We ran PET-OMAD-S (machine-learned potential) on YSc₂Cu (Cmcm) and found that its average volume per atom is 22.1 Å³/atom.
We ran PBEsol on the point defect Si_As in ScAsTe (P4/nmm) (1-in-8 replacement) and found that its electronic density of states near the Fermi level (within about 0.4 eV) is 0.327 states/eV per atom.
We ran LDA on the point defect Ag_Zn (next to 4 Al and 8 Zn) in Zn₃Al (P4/mmm) (1-in-24 replacement) and found that its electronic density of states near the Fermi level (within about 0.4 eV) is 0.292 states/eV per atom.
We ran r²SCAN on the point defect Si_Rh in L12 NbRh₃ (8.33% Si doping) and found that its electronic density of states near the Fermi level (within about 0.4 eV) is 0.450 states/eV per atom.
We ran r²SCAN on the (10-10) SrLa₂Cu₆ surface (P6/mmm) (6.4 Å thick layer) and found that its computed band gap Eg is 0.00 eV.
We ran SevenNet-l3i5 (machine-learned potential) on Ti₂Cr₂C₃N (R-3m) and found that its Voigt–Reuss–Hill shear modulus is 105.0 GPa, its Young's modulus (Voigt–Reuss–Hill average) is 278.3 GPa, its elastic stiffness c11 is 435.5 GPa, its elastic stiffness c12 is 229.1 GPa, its elastic stiffness c13 is 195.4 GPa and its elastic stiffness c33 is 324.7 GPa.
We ran SCAN on the (11-20) CuCrS₂ surface (R3m) (3.5 Å thick layer) and found that its magnetic moment is 0.75 μB/atom.
We ran r²SCAN on the neutral point defect Au_Ti (next to 4 Au and 8 Ti) in Ti₄AuAg (P4/mmm) (24 atoms/cell) and found that its electronic density of states near the Fermi level (within about 0.4 eV) is 0.774 states/eV per atom.
We ran r²SCAN on the neutral point defect Ti_As in BaTiAs₂O₈ (C2/m) (36 atoms/cell) and found that its average outward displacement of the defect's nearest neighbors is 0.119 Å and its max. displacement of host atoms is 0.202 Å.
When the (110) inverse Heusler Fe₂CoGe surface (6.0 Å thick layer) is calculated with r²SCAN, the electronic density of states near the Fermi level (within about 0.2 eV) is 0.780 states/eV per atom, the near-EF spin polarization is -49.36 % and the maximum local spin moment is 2.992 Bohr magnetons.
When the point defect S_Cl (site 2 of 2) in Ti₂HgCl₄ (P-1) (1-in-16 replacement) is calculated with rVV10, the total spin magnetic moment of the cell is 1 Bohr magnetons and the maximum local spin moment is 0.913 Bohr magnetons.
We ran LDA on the (100) Ca₂Ir₂Ga surface (Immm) (6.0 Å thick layer) and found that its electron work function is 3.96 eV.